Calculated properties

Compound	System	Method	Remark	QCC C_Q for In-115 [MHz]
InGaZnO4 in a low-density amorphous state at 5.53 g/cm³	In atom (bonded to 6 O; 3.98 Å from the defect) at an O vacancy holding one H (charge -1; as H on metal; the missing O was bonded to 4 In; nearest metals In at 1.9 Å, In at 2.0 Å, In at 2.5 Å, In at 2.7 Å and Ga at 3.6 Å)	HSE06 on r²SCAN geometries	such values missed their lab check, which had only other elements; a learned potential made the glass; metals trap two of the electrons, and in HSE06 such forms are almost never as stable as charge +1; includes a lasting rearrangement of the glass	187